First-principles data

HSE06 hybrid DFT gives Cu2CdSiTeSe3 in Cm a HSE06 BTE lattice thermal conductivity κ$_L$ in the best-conducting direction at 300 K of 3.28 W/(m·K).
AMSET without the carriers' screening of phonons (r²SCAN's bands fitted to HSE06's, with spin-orbit coupling) gives RhPd$_2$NiNaCs$_2$Te$_6$ in C2/m (temperature: 300, bands: hse06, carriers: holes, doping: 19) a hole mobility at 300 K (AMSET) of 28 cm²/(V s), an AMSET-calculated p-type mobility at 300 K along the axis with the second-highest mobility of 25 cm²/(V s), a POP share of the total hole scattering rate at 300 K (pure crystal) of 85 %, an intrinsic hole–polar-phonon scattering rate at 300 K of 60.0 per ps, a hole drift mobility μ computed using AMSET at a carrier density of 10¹⁹ cm⁻³ and 300 K of 20 cm²/(V s) and an AMSET-predicted p-type electrical conductivity at a carrier density of 10¹⁹ cm⁻³ and T = 300 K of 32 S/cm.